{"formula": "CrAu5", "sg": "Pmmm, #47", "xc": "HSE06", "magnetic moment [μB per atom]": 0.00}
{"formula": "Rb2MoI4Br2", "sg": "I4/mmm", "xc": "HSE06", "magnetic moment [μB per atom]": 0.22}
{"formula": "VInPF6", "sg": "P3, #143", "xc": "N12-SX", "magnetic moment [μB per atom]": 0.33}
{"formula": "CrNb2CN2", "sg": "Immm, #71", "case": "(010) plane strained biaxially by +3%", "xc": "LDA", "magnetic moment [μB per atom]": 0.00}
{"formula": "TiReSSe3", "sg": "P3m1, #156", "xc": "r²SCAN+D3(BJ)+SOC", "magnetic moment [μB per atom]": 0.13}
{"formula": "FeNi3", "sg": "I4/mmm, #139", "case": "using the FePd3 cell parameters", "lab value": "unstrained FeNi3 (Cu3Au type, Pm-3m): saturation moment per atom 1.2 μB (ordered, approximate)", "xc": "PBEsol", "magnetic moment [μB per atom]": 1.25}
{"formula": "Co2ZnSn", "sg": "Fm-3m, #225", "case": "(110)-plane biaxial strain: +2.4%, cell clamped out of plane", "xc": "PBEsol", "magnetic moment [μB per atom]": 0.12}
{"formula": "La4Fe2Zn2BC", "sg": "I4/mmm, #139", "xc": "PBEsol+SOC", "magnetic moment [μB per atom]": 0.06}
{"formula": "FePdPt2", "sg": "P4/mmm, #123", "case": "uniaxial [110] strain of -0.75%", "xc": "HSE06", "magnetic moment [μB per atom]": 1.27}
{"formula": "Pd3FeZn2", "sg": "P4/mmm", "xc": "PBEsol", "magnetic moment [μB per atom]": 0.56}
{"formula": "PbMn2I6", "sg": "C2/m, #12", "xc": "optB88-vdW", "magnetic moment [μB per atom]": 1.11}
{"formula": "MgVI4", "sg": "R-3m, #166", "case": "uniaxial [11-20] strain of +3.6%", "xc": "optB88-vdW+U", "magnetic moment [μB per atom]": 0.50}